{"formula": "BaAs3 (barium arsenide)", "sg": "C2/m, #12", "case": "crystal structure from r²SCAN, lattice constants ordered c < b < a", "xc": "r2SCAN with spin–orbit coupling", "remark": "without dispersion, so weakly bound layers or chains may lie too far apart; its Fermi surface is small, so slight doping could change this greatly; it has a gap, or nearly one, in some functional, so may be no metal", "mean Fermi velocity [×10⁵ m/s]": 3.19}
{"formula": "amorphous oxide of In and Zn in the atomic ratio 1:3", "case": "O atom (bonded to 4 Zn; 3.29 Å from the defect) at an O vacancy holding two H (charge +2; as one H on metal and a hydroxyl; the missing O was bonded to 1 In and 3 Zn; nearest metals Zn at 1.9 Å, Zn at 1.9 Å, In at 2.4 Å, Zn at 2.5 Å and Zn at 3.0 Å)", "xc": "DFT (r2SCAN)", "remark": "such values missed their lab check; a learned potential made the glass", "quadrupole coupling C_Q of ¹⁷O [MHz]": 0.85, "field-gradient asymmetry η": 0.68}
{"formula": "gallium nitride (GaN)", "case": "Ti interstitial, charge +1, spin 3/2, about C3v symmetry, nucleus: N with 4 Ga at 1.92 to 2.05 Å and 1 Ti at 2.18 Å, 2.18 Å from the atom with the most spin, mean of 3 alike", "xc": "r2SCAN on HSE06 geometries", "remark": "the ground state is unsure", "quadrupole coupling eQVzz/h of ¹⁴N [MHz]": 0.24, "net spin on the atom (in its Voronoi cell) [electrons]": 0.132}
{"formula": "gas-phase ion-pair dissociation e⁻ + ScO(OH) → Sc(OH)⁺ + O⁻ + e⁻", "xc": "r2SCAN-D4//ωB97X-D3(BJ)", "remark": "not checked against measurements", "thermochemical threshold energy at 0 K [eV]": 11.59}
{"formula": "gaseous Au(PF3)Cl", "case": "from the crystal with space group Pnma, 4 formula units per primitive cell", "xc": "rev-vdW-DF2", "dipole moment [D]": 3.54, "lowest harmonic wavenumber [cm-1]": 68, "mean Au-Cl bond length [Å]": 2.238, "mean Au-P bond length [Å]": 2.172}
{"formula": "[Co(C3H6NO2)(H2O)4]⁺ in aqueous solution", "case": "octahedral, quartet, ligand bound by 1 amine N and 1 carboxyl O; ligand, in any protonation state: β-alaninate", "xc": "B3LYP-D4/C-PCM with no outer waters", "highest harmonic wavenumber [cm-1]": 3831}
{"formula": "N on O's site in amorphous Ga2O3", "case": "at an O site originally bonded to Ga at 1.82 Å, Ga at 1.84 Å, Ga at 1.89 Å", "xc": "hybrid DFT (HSE06)", "remark": "a learned potential made the glass; not checked against measurements, and a related check on crystals missed; one site in one model", "transition level above valence band (+1/-1) [eV]": 2.23}
{"formula": "missing O atom near the interface of amorphous HfO2 with amorphous InGa3Zn2O8", "case": "mixed Ga/In coordination (2 Ga, 1 In), 5.0 Å inside a-InGa3Zn2O8 from interface 2", "xc": "hybrid DFT (HSE06)", "remark": "one site in one model; one charge is only metastable; the glass itself may hold the carrier; a nearby site is lower; a lower state of another sort isn't counted; includes a wider rearrangement of the stack; not converged with the cell's size; a lower structure may be missing; this method missed its lab check; includes rebonding", "mass-weighted displacement ΔQ between the charge states (+2/0) [amu^½ Å]": 37.9}
{"formula": "β-Si3N4", "sg": "P63/m", "case": "Mg on Si's site, charge -2, no free-carrier scattering, 1e20 defects/cm³", "xc": "HSE06 (partly with r2SCAN force constants) + T-matrix and Boltzmann transport", "remark": "the same calculation in r2SCAN missed its lab check on dopants that give free carriers; the defect's scattering is probably a little low; this method makes the pure crystal's conductivity far too high", "mean phonon-defect scattering rate (2 THz) [ns⁻¹]": 0.66, "mean phonon-defect scattering rate (3 THz) [ns⁻¹]": 8.9, "mean phonon-defect scattering rate (4 THz) [ns⁻¹]": 14, "mean phonon-defect scattering rate (6 THz) [ns⁻¹]": 140, "mean phonon-defect scattering rate (8 THz) [ns⁻¹]": 170, "mean phonon-defect scattering rate (12 THz) [ns⁻¹]": 120}
{"formula": "rearranged form of amorphous SiO2 with F", "case": "one impact of a neutral 25 eV Ar atom, incident along the normal, on a line that passes 0.81 Å from F at the top and 1.47 Å from Si 1.3 Å below the top, slab at 0 K", "xc": "r2SCAN molecular dynamics", "remark": "one trajectory, not a mean; a learned potential made the glass", "greatest depth of the Ar (below the host's highest atom, negative above it) [Å]": 4.10, "closest approach of the projectile to any F atom [Å]": 1.62, "closest approach of the projectile to any O atom [Å]": 1.93, "closest approach of the projectile to any Si atom [Å]": 2.54}
{"formula": "gaseous FeBr2(CO)⁺", "case": "sextet, cation of: dibromo(carbonyl)iron", "xc": "ωB97X-D3(BJ)", "Fe-Br distance (center to ligand) [Å]": 2.200, "Fe-C distance [Å]": 2.222, "Br-Fe-Br angle [degrees]": 130, "Br-Fe-C angle [degrees]": 115}
{"formula": "monoclinic hafnium oxide", "case": "substitutional Si impurity at the Hf site, total magnetic moment 1 μB for q = -1 and 0 μB for q = -2", "xc": "DD-r2SCAN", "remark": "the host also self-traps holes; such values missed their lab check", "vertical emission energy if radiative (hole capture at charge -2) [eV]": 4.37}
{"formula": "CH3CCHCCH(a) → CH3CCH(a) + CHC(a) at the Si-terminated NiSi2(111) surface", "xc": "harmonic transition-state theory on RPBE//rev-vdW-DF2", "log10 of the forward rate constant in s⁻¹ (200 °C)": -5.6, "log10 of the forward rate constant in s⁻¹ (300 °C)": -2.2, "log10 of the forward rate constant in s⁻¹ (400 °C)": 0.2, "log10 of the backward rate constant in s⁻¹ (300 °C, per site at unit coverages)": 8.4}
{"formula": "gas-phase dissociative ionization e⁻ + Al(iBu)Cl2 → Al(iBu)Cl + Cl⁺ + 2 e⁻", "xc": "PBE0-D3(BJ)//ωB97X-D3(BJ)", "remark": "not checked against measurements", "thermochemical threshold energy at 0 K [eV]": 17.93}
{"formula": "a free-standing (011) film of 8 cation layers cut from polar orthorhombic (Pca21) ZrO2", "case": "polar axis c, with 1 × (3 O replaced by 2 N) on each face per 38 Å² cell", "xc": "one-shot HSE06 on r2SCAN+rVV10 orbitals and geometries", "remark": "this method missed its lab check; it may have no barrier to the lower form; only metastable; the k-mesh can miss a band edge", "ionisation energy (from the bulk band edge, polarization's positive face) [eV]": 6.50, "ionisation energy (from the bulk band edge, polarization's negative face) [eV]": 7.44}
{"formula": "aluminum (Al)", "case": "Pd-vacancy complex (Pd_Al–V_Al), in the lowest-energy configuration along its migration path", "xc": "DFT (r2SCAN)", "remark": "a rival form or path lies close; the same calculation in PBEsol missed its lab check", "relaxation volume [Å³]": -8.2}
{"formula": "clean Si(001)-2×1 with +1.5% in-plane biaxial strain", "case": "reaction Te (adatom) + Si (top layer) → Te (top layer) + Si (adatom) (an adatom's exchange into the top layer), A = 2.44 nm² per surface cell", "xc": "r2SCAN+rVV10", "remark": "not checked against measurements; a bare dimer is flat rather than buckled in some state; on this stretched face a flat dimer may be lower", "reaction energy [eV]": 0.92, "reaction energy (to the product, at the best site found) [eV]": 0.53}
{"formula": "Si(CH3)3(OC(CF3)(CHC(CF3)(O))) on Ru(0001)", "xc": "rev-vdW-DF2", "shortest bond from adsorbate O to surface Ru [Å]": 2.14, "shortest bond from adsorbate C to surface Ru [Å]": 2.13, "longest C-Si bond length within the adsorbate [Å]": 1.87, "Si-O bond length within the adsorbate [Å]": 1.74, "longest O-C bond length within the adsorbate [Å]": 1.42, "longest C-C bond length within the adsorbate [Å]": 1.53}
{"formula": "dissociative ionization of gaseous BaH by electron impact to give Ba + H⁺ + 2 e⁻", "xc": "r2SCAN-D4//ωB97X-D3(BJ)", "remark": "not checked against measurements", "thermochemical threshold energy at 0 K [eV]": 16.03}
{"formula": "gas-phase dissociative electron attachment e⁻ + AlMe(vinyl) → AlMe + C2H3⁻", "xc": "PBE0-D3(BJ)//ωB97X-D3(BJ)", "remark": "not checked against measurements", "thermochemical threshold energy at 0 K [eV]": 1.79}
{"formula": "3-layer stack of H-MoTe2 in AbA BcB CaC stacking", "case": "stacking written from the bottom layer up, anion sites capitalized, field-effect doping with two symmetric gates, 300 K electronic temperature, no relaxation upon doping, top vacuum referenced to bottom vacuum, both extrapolated to the midpoint between the two surface atomic planes", "xc": "rev-vdW-DF2", "remark": "the same calculation in r2SCAN+rVV10 missed its lab check", "electrostatic potential step with 3×10¹³ electrons per cm² [mV]": -46.4}
{"formula": "rutile-type TiO2 with 1 substitutional Al on the Ti sublattice and 1 interstitial H per 8-formula-unit cell", "case": "IrO2-clamped (110) epitaxial film, most stable arrangement identified, space group P1, ideal rutile axis convention with a ≤ b", "xc": "DFT (LDA)", "remark": "not checked against measurements; undoped rutile TiO2 comes out much too soft; includes local shifts around the defects", "mean polar displacement of Ti along a [Å]": 0.015, "mean polar displacement of Ti along b [Å]": 0.028, "mean polar displacement of Ti along c [Å]": 0.185}
{"formula": "single-layer GeSe with the SnS-type structure", "case": "under +4% biaxial strain, relaxed from a polar initial structure", "xc": "r2SCAN+rVV10", "remark": "not checked against measurements", "valence band maximum relative to the vacuum above (at Γ) [eV]": -5.313, "conduction band minimum relative to the vacuum above (at 0.76 of the way from Γ to X) [eV]": -3.482}
{"formula": "vanadium trialuminide (VAl3)", "sg": "I4/mmm, #139", "case": "(213) surface plane, outer planes as cut: Al/Al/V/Al at depths of 0.0/0.4/0.7/1.1 Å, axes: 3.8 × 3.8 × 8.3 Å", "xc": "rev-vdW-DF2", "remark": "not checked against measurements", "surface energy (at mid-range chemical potentials) [J/m2]": 1.80, "surface energy (Al-poor limit) [J/m2]": 1.84, "surface energy (Al-rich limit) [J/m2]": 1.77}
{"formula": "α-Zr", "sg": "P63/mmc", "case": "r2SCAN structure", "xc": "PBEsol + Boltzmann transport with a constant mean free path", "remark": "the same calculation in r2SCAN missed its lab check", "ordinary weak-field Hall coefficient at 295 K (negative if electron-like) (field along a) [×10⁻¹⁰ m³/C]": -3.66, "ordinary weak-field Hall coefficient at 295 K (negative if electron-like) (field along c) [×10⁻¹⁰ m³/C]": 1.65, "ordinary weak-field Hall coefficient at 295 K (negative if electron-like) (averaged over directions) [×10⁻¹⁰ m³/C]": -1.89}
{"formula": "amorphous Al2O3 film on bixbyite-phase In2O3(001)", "case": "Al atom (bonded to 4 O at 1.75 to 1.81 Å; 2.1 Å from the defect's centre; 2.0 Å into the amorphous Al2O3 from the interface) at an O vacancy (charge +2; 1.2 Å into the amorphous Al2O3 from the interface) in a stack", "xc": "r2SCAN ΔSCF on HSE06 geometries", "remark": "atoms' shifts narrowly missed their lab check; one small model of the interface; the frozen core made Al's shifts 12% off in test molecules; not converged with the cell's size", "core-level Al 2p binding-energy shift (relative to the mean line inside the amorphous Al2O3 without the defect) [eV]": 0.90}
{"formula": "organosilicate glass (SiCOH) with one methyl group to three Si (modelled as Si30C10O55H30)", "case": "one NO molecule, at one cell's lowest site, centred 2.87 Å from the nearest atom of the undisturbed glass, closest contact O to H 2.79 Å", "xc": "r2SCAN on r2SCAN+rVV10 geometries", "remark": "not checked against measurements; the glass is a bond-switching model; the search can miss sites where the gas takes an electron or reacts", "solution energy (from the free gas, negative if bound) [eV]": -0.11}
{"formula": "Ga silicate Ga-O scission by HF with H3O⁺ (aqueous, cluster model Ga(OH)2(H2O)-OSi(OH)3)", "case": "pathway with the new ligand coordinating to the metal first, 3 additional explicit waters, preformed etchant complex at 1 mol/L", "xc": "r2SCAN-D4/SMD//B3LYP-D4", "remark": "this method missed its lab check; includes the metal's uptake of water; the metal may hold too few waters; forms with a further bridge, which can be much lower, were left out", "Gibbs energy of the product complex relative to the separated reactants (25 °C) [kJ/mol]": -35.0}
{"formula": "an O vacancy near the interface of Al2O3 on Al0.25Ga0.75N(0001)", "case": "1.7 Å into the amorphous Al2O3 from interface 2, the N face, (000-1), of Al0.25Ga0.75N against Al2O3, at a site bonded to 3 Al", "xc": "TASK", "remark": "one site in one model; the defect moves or rebonds away from this site; a lower structure may be missing; the same calculation in HSE06 missed its lab check", "transition level above valence band of Al0.25Ga0.75N (+2/0) [eV]": 2.09}
{"formula": "reaction Al(dmap)Cl2* → Al(dmap)Cl* + Cl* on Al/Ni-terminated NiAl(110)", "case": "dmap: 1-dimethylamino-2-propoxide", "xc": "r2SCAN+rVV10//rev-vdW-DF2", "remark": "the same calculation in rev-vdW-DF2 missed its lab check; the saddle has no imaginary mode on a rigid slab; the top lies below the separated reactants or products", "energy of the transition state relative to the gas-phase reactant [eV]": -1.87}
{"formula": "intermetallic YNiIn2", "sg": "Cmcm, #63", "case": "DFT-r2SCAN optimised structure, a0 < c0 < b0", "xc": "DFT-PBEsol", "ballistic conductance per area (across the (111) plane) [×10¹⁵ S/m²]": 0.433}
{"formula": "breakdown of SiFCH3 already adsorbed on tungsten (110) into CH3* and SiF*", "xc": "rev-vdW-DF2", "remark": "not checked against measurements", "reaction energy (each species adsorbed separately) [eV]": -0.80}